DFT (r2SCAN) run on PtGe3 (Cmce) finished: net moment = 0.00 μB per atom
DFT (r2SCAN) run on HfZr3O (Pm-3m, no. 221) finished: energy of formation = -1.18 eV per atom